Simulation summary

At the PBE level, Cd3Zn3Se3TeS2 (Cm) (remark: doubtful: it includes the strain energy of another functional's geometry) shows a mixing enthalpy with respect to R3m CdZnSeTe and R3m CdZnSeS of -1.365 meV per atom.